{"formula": "α-cristobalite SiO2(101) slab terminated by 4.9 single Si–OH groups per nm² of surface", "case": "etch step (*O)Si(OH)3 + H2O(g) → *OH + Si(OH)4(g) (H2O breaking the last Si-O back bond, with a neighbouring group of the surface as the proton's relay; once the site has reacted with 2 H2O), 1.63 nm² surface cell", "xc": "r2SCAN+rVV10", "length of the new O-H bond in the product (shorter of two) [Å]": 0.96, "length of the new O-H bond in the product (longer of two) [Å]": 0.98}